DFT results

monolayer SnSe<sub>2</sub> supported on VS<sub>2</sub> / r²SCAN+rVV10 / unrelaxed separation energy per unit area 0.269 J m-2 / equilibrium interlayer distance d<sub>eq</sub> 3.295 Å / contact work function 5.668 eV / vacuum level with the sheet relative to that without it -0.165 eV